With r2SCAN+rVV10, we obtain for a polar o-phase (Pca21) Hf0.5Zr0.5O2 (101) film with 5 layers of metal ions and vacuum on both sides (clean slab, c as the polar axis, Hf layers alternating with Zr layers) (remark: not checked against measurements; it may have no barrier to the lower form; only metastable) a vacuum level difference between the polar faces (positive minus negative) of -1.02 eV.